{"compound": "Au4 Ba2 Ge1 Sb3", "space_group": "No. 115", "method": "r²SCAN+rVV10", "Ge NQCC (absolute value) [MHz]": 53.7, "highest pure quadrupole resonance frequency of germanium [MHz]": 8.95}
{"compound": "RbCu2ICl2", "space_group": "P21/m", "method": "r²SCAN+rVV10", "Cu NQCC (absolute value) [MHz]": 14.1, "highest pure quadrupole resonance frequency of copper [MHz]": 7.38, "Vzz(I) [×10²¹ V/m²]": 31.6, "iodine electric field gradient (EFG) asymmetry parameter": 0.27, "I NQCC (absolute value) [MHz]": 526, "highest pure quadrupole resonance frequency of iodine [MHz]": 156}